Calculated properties

We ran DFT-r2SCAN on monoclinic AlMo4N5 (Pm, no. 6) and found that its formation enthalpy is -0.69 eV/atom.
We ran rev-vdW-DF2 on rhombohedral K2Sb2Te3 (R-3m, no. 166) and found that its formation enthalpy is -0.28 eV/atom.
We ran r2SCAN+U on tetragonal ferric oxide (Fe2O3) (I41/amd, no. 141) and found that its formation enthalpy is -1.60 eV/atom. Experiment gives Fe2O3 (trigonal, R-3c) a formation enthalpy of -822.2 kJ/mol (293 K).
We ran r2SCAN+rVV10 on monoclinic Zn2OS (P21, no. 4) (NM calculation) and found that its formation enthalpy is -1.25 eV/atom.
We ran DFT-r2SCAN on trigonal Mn2GaSi (P312, no. 149) and found that its formation enthalpy is -0.23 eV/atom.
We ran DFT-r2SCAN on monoclinic Ta5F (C2/m, no. 12) (NM calculation) and found that its formation enthalpy is -0.64 eV/atom.
We ran DFT-r2SCAN on hexagonal CoPt (P63/mmc, no. 194) and found that its formation enthalpy is -0.04 eV/atom. Measurements on CoPt (P4/mmm) find a formation enthalpy of -0.139 eV/atom (ordered).
When tetragonal MnGa (I41/amd, no. 141) is calculated with DFT-r2SCAN, the formation enthalpy is -0.21 eV/atom.
We ran r2SCAN+rVV10 on monoclinic Sb2B4O8(C2O4) (P21/c, no. 14) and found that its formation enthalpy is -1.90 eV/atom.
We ran DFT-r2SCAN on cubic Na3FeN2 (Ia-3, no. 206) and found that its formation enthalpy is 0.03 eV/atom.
When La12CoNiSb10Te2 (Pmm2) is calculated with DFT-r2SCAN, the formation enthalpy is -1.43 eV/atom.
When CuZrO3 (Pnma) is calculated with DFT-r2SCAN, the formation enthalpy is -2.40 eV/atom.
We ran DFT-r2SCAN on tetragonal YSi5 (I4/mmm, no. 139) and found that its formation enthalpy is -0.07 eV/atom.
When SnV2O6 (P-31m) is calculated with DFT-r2SCAN, the formation enthalpy is -2.33 eV/atom.
We ran DFT-r2SCAN on Zr7B8N3 (R-3m) and found that its formation enthalpy is -1.35 eV/atom.
When Pb3Sb2 (R-3m) (no spin) is calculated with r2SCAN+rVV10, the formation enthalpy is -0.04 eV/atom.
We ran r2SCAN+rVV10 on monoclinic molybdenum trisulfide (MoS3) (Cm, no. 8) and found that its formation enthalpy is -0.71 eV/atom. In experiments on MoS3 (phase not stated), the formation enthalpy is -0.66651 eV/atom (298 K).
When orthorhombic thorium ditelluride (ThTe2) (Pnma, no. 62) is calculated with r2SCAN+rVV10, the formation enthalpy is -1.42 eV/atom.
When hexagonal GST (P-3m1, no. 164) is calculated with rev-vdW-DF2, the formation enthalpy is -0.09 eV/atom. As measured, it has a formation enthalpy of -96.16 kJ/mol (layered tetradymite-like, 298 K, silver-saturated, extrapolated from 455-505 K, EMF of galvanic cells).
We ran DFT-r2SCAN on triclinic Sn5Si (P-1, no. 2) and found that its formation enthalpy is 0.06 eV/atom.
When trigonal Ru3Au5 (P3m1, no. 156) is calculated with DFT-r2SCAN, the formation enthalpy is 0.11 eV/atom.
We ran r2SCAN+rVV10 on monoclinic Nb2MoTe4 (P21/m, no. 11) and found that its formation enthalpy is -0.32 eV/atom.
When monoclinic Cu2Cd2O5 (C2/c, no. 15) is calculated with DFT-r2SCAN, the formation enthalpy is -0.91 eV/atom.
When rhombohedral LaMn2SnBi5 (R3m, no. 160) is calculated with r2SCAN+rVV10, the formation enthalpy is -0.20 eV/atom.
When triclinic Ag2BiGeO5 (P-1, no. 2) is calculated with r2SCAN+rVV10, the formation enthalpy is -1.07 eV/atom.
When trigonal CoPdZrO6 (P-31m, no. 162) is calculated with r2SCAN+U, the formation enthalpy is -1.64 eV/atom.
We ran DFT-r2SCAN on monoclinic SrBiNbO5 (P21/c, no. 14) and found that its formation enthalpy is -2.56 eV/atom.
We ran DFT-r2SCAN on cubic MgCoCuSn (F-43m, no. 216) and found that its formation enthalpy is 0.04 eV/atom.
We ran DFT-r2SCAN on orthorhombic TaReB (Ima2, no. 46) and found that its formation enthalpy is -0.49 eV/atom.
When triclinic Ti2SiS5 (P-1, no. 2) is calculated with r2SCAN+rVV10, the formation enthalpy is -1.27 eV/atom.
We ran r2SCAN+rVV10 on triclinic B5AsN4 (P1, no. 1) and found that its formation enthalpy is -1.08 eV/atom.
When hexagonal CoPd7Si4 (P-6, no. 174) is calculated with DFT-r2SCAN, the formation enthalpy is -0.58 eV/atom.